Mg2Cd3In6 in P-1, interstitial B | r²SCAN | volume that one added B atom takes up 9.5 Å³ | change of the cell's net moment with one B atom added 0.00 μB
InPdSb in P4<sub>2</sub>/mmc | r²SCAN | shear modulus 23 GPa | Young's modulus 64 GPa
RbCu2VS4 in Ama2 | r2SCAN+rVV10 | density 3.67 g/cm³ | energy above competing phases -20 meV/atom | cohesive energy 4.26 eV/atom
wolframite-type MnMoO4 in P2/c, (010) surface | r2SCAN+U | adsorption energy of H on an anion -0.45 eV